ordered Cs$_{0.5}$Na$_{1.5}$S (C2/m) was studied in r2SCAN, where its atomic volume equals 29.0 Å^3/atom.
Hf2ZrCN (R3m) was studied in PBEsol, where its N(E) within ~0.2 eV of E$_F$ equals 0.719 states/eV per atom.